Simulation summary

compound & case & functional & remark & harmonic wavenumber [cm-1] \\
\hline
Si (001) (2×1 phase, H-capped elsewhere) & band of the twist of BH2 bonded to two Si (mixed with the wag of H bonded to B and Si; one mode per cell) at the reacting site after the step B2H6(g) → BH3* + BH3(g) (at the two atoms of one dimer (bare Si and bare Si)), 2.4 nm² cell & rev-vdW-DF2 & the product may have lower forms & 914 \\
(101)-oriented alpha-cristobalite SiO₂ with 4.9 Q3 Si-OH surface sites per nm² & band of the Si-C stretch of CH3 bonded to Si (mixed with the skeletal bend at Si bonded to C, two N and O; one mode per cell) at the reacting site after the step O-H* + SiMe2(NMe2)2 → O-SiMe(NMe2)2* + CH4, 1.6 nm² cell & rev-vdW-DF2 & such values missed their lab check in r2SCAN+rVV10; the product may have lower forms & 748 \\